DFT results

alpha-cristobalite SiO$_{2}$(101) with mixed OSiMe3/OH termination (2.4 and 2.4 groups/nm², respectively), band of the rock of CH3 bonded to Si (mixed with the antisymmetric Si-C stretch of CH3 bonded to Si; skeletal bend at Si bonded to three C and O; the 2nd highest in wavenumber of 3 such; 8 modes per cell), cell area 1.6 nm²; PBEsol (remark: not checked against measurements; one of several forms of this termination); IR intensity per cell from the dynamic dipole normal to the surface: 6.4 km/mol
bare p(2x2) Si(100) slab with buckled Si–Si dimers, band of the skeletal bend at N bonded to two C and Si (mixed with the motion of the slab's own bonds; the higher in wavenumber of 2 such; one mode per cell) at the reacting site after the step Hf(NEtMe)4 → Hf(NEtMe)3* + NEtMe*, cell area 1.2 nm²; r²SCAN+rVV10 (remark: not checked against measurements; this method's intensities are noisy on Si and Ge, and weak ones by twofold or more; the product may have lower forms; less sure, as it couples to atoms that were held); IR intensity per cell from the dynamic dipole normal to the surface: 0.6 km/mol